DFT results

Q: What does r2SCAN+rVV10 with HSE06 band edges give for the point defect K_{Ba} in monoclinic GaBa2GeN (P21/m) (2e site (0.19, 0.25, 0.38))?
A: The acceptor ionization energy (-/0) is 0.01 eV and the Ec − ε(-/0) is 0.38 eV.